Computed values

1. encounter complex for gas-phase formation of Ti(N(CH₃)₂)Br₃ and SiH₃Br from TiBr₄ and SiH₃N(CH₃)₂ by ligand exchange, singlet: ωB97X-D3(BJ) interatomic distance R(Ti-Br) for the bond cleaved during the reaction 2.37 angstrom, Mayer bond order for the titanium–bromine bond that undergoes cleavage in the reaction 1.07, interatomic distance R(Si-N) for the bond cleaved during the reaction 1.81 angstrom, Mayer bond order for the silicon–nitrogen bond that undergoes cleavage in the reaction 0.82, Ti–N distance (bond formed in the reaction) 2.33 angstrom, bond order (Mayer) of the Ti–N bond formed on going from reactants to products 0.37